interstitial H in amorphous In-Ga oxide (In:Ga = 3:1) (mean over O sites bonded to 4 In) was studied in r2SCAN meta-GGA (remark: a learned potential made the glass; not checked against measurements), where its energy relative to the mean O site, charge state +1 equals 0.08 eV.

The reaction O(surface) + 1/2 S2(g) → S(surface) + 1/2 O2(g) on initially bare monoclinic HfO2(-111), after replacing 0.8 O per nm² by S (1.31 nm² cell) was studied in r2SCAN+rVV10 (remark: not checked against measurements), where its average ΔE of reaction over the coverage range from zero to the present coverage equals 1.20 eV.

N on O's site in Pb2ZrTiO6 [R3m] (on the 9b site with 1 Zr + 1 Ti + 1 Pb neighbours at a mean 2.19 Å) was studied in G₀W₀@r2SCAN + r2SCAN relaxation energies (remark: an unsure finite-size correction; the host's gap is unsure; not converged with the cell's size; not checked against measurements), where its (+4/+5) thermodynamic transition level above the valence band edge equals 1.10 eV.

Within r2SCAN+rVV10, the ligand transfer O* + Hhfac → O-H* + hfac*, which hands hfac to a top Zn atom (originally bonded to 3 O) on bare wurtzite ZnO(10-10) (1.34 nm² cell) (remark: not checked against measurements; a higher saddle may lie on the way; a lower path may exist; the saddle covers only a later part of the step; the saddle may be that of another motion) is found to have a reaction barrier with respect to the path's starting point of 0.13 eV, a transition state energy with respect to the separated reactants of -2.23 eV and an overall energy barrier (largest energy rise from any state to any later state) of 0.13 eV.

Within optB88-vdW//r2SCAN+rVV10, the reaction Hf(OiPr)4 → Hf(OiPr)3* + OiPr* (Hf(OiPr)4 = tetraisopropoxohafnium) at a full inhibitor layer of (dimethylamino)trimethylsilane (bound by SiMe3(NMe2) → SiC5H14N* + ½ H2; 2.0 per nm²) on W (110), bare (cell footprint 1.48 nm²) (remark: not checked against measurements; a product has no bond to the surface, and might desorb; the inhibitors move aside, over an unknown barrier) is found to have a reaction energy to the adsorbed products, relative to the separated reactants of 0.77 eV.

an extra Na atom in amorphous Ta50C25N25 (relaxed from the largest voids, mean over sites) was studied in r2SCAN meta-GGA (remark: this method missed its lab check; a learned potential made the glass; some hops end in hardly any well; the glass settled further at some sites; other atoms move most in some hops; single hops understate the barrier to diffusion), where its lowest single-hop migration barrier equals 1.80 eV and its solution energy at the easiest hop's saddle against bulk Na equals 3.08 eV.

the gas-phase oxidative-addition pathway from Pt(CH2CHCH2)2 + H2 to PtH2(CH2CHCH2)2 was studied in transition-state theory with Eckart tunneling on r2SCAN-D4//ωB97X-D3(BJ) (remark: the same calculation in ωB97M-V missed its lab check on rates; may be far slower at low pressure), where its log10 of the high-pressure-limit rate constant (cm³ molecule⁻¹ s⁻¹) at 100 °C equals -21.6, its log10 of the high-pressure-limit rate constant (cm³ molecule⁻¹ s⁻¹) at 200 °C equals -19.5, its log10 of the high-pressure-limit rate constant (cm³ molecule⁻¹ s⁻¹) at 300 °C equals -18.2 and its log10 of the high-pressure-limit rate constant (cm³ molecule⁻¹ s⁻¹) at 400 °C equals -17.2.

Within ωB97M-V//r2SCAN+rVV10, hexafluoroacetylacetone (enol) adsorbed on Si(100)-(2×1), with one H on each dimer atom (coverage 0.85 per nm², reacted: C5H3O2F6 (with H from the surface, on Si)) (remark: not checked against measurements; other products may be lower) is found to have a reactive adsorption energy from the gas (negative if exothermic) of -1.91 eV.